Task: estimate the HSE06 result for single Cl adatom on a freestanding 1T-HfSe₂ monolayer.
Answer: q at EF = E_VBM + Eg/2 -1 e, most positive stable charge state 1 e and minimum stable defect charge q_min -1 e

Q: What does HSE06 give for substitutional C on the S site in a freestanding puckered SnS monolayer (remark: a further charge may be stable; a charge is only barely stable)?
A: The q at EF = E_VBM + Eg/2 is 0.00 e, the most positive stable charge state is 2 e and the minimum stable defect charge q_min is -2 e.